Computed values

We ran DFT-r2SCAN on the (010) surface of Pd2Au3Ag (C2/m) (12.8 Å film) and found that its mean distance to the closest neighbouring atom is 2.800 Å, its film thickness (nucleus to nucleus) is 11.38 Å and its closest atom–atom distance is 2.748 Å.

When the (112̄0) surface plane of Al₃Co (R3̄m, rhombohedral) (5.6 Å film) is calculated with DFT-PBEsol, the mean distance to the closest neighbouring atom is 2.454 Å, the film thickness (nucleus to nucleus) is 4.397 Å and the closest atom–atom distance is 2.319 Å.